We ran r2SCAN meta-GGA on TlThF5 (P2_1/c, no. 14) and found that its quadrupole coupling of ²²⁹Th is 1208.1 MHz.
We ran r2SCAN meta-GGA on β2-Na2ThF6 and found that its quadrupole coupling of ²²⁹Th is 181.4 MHz.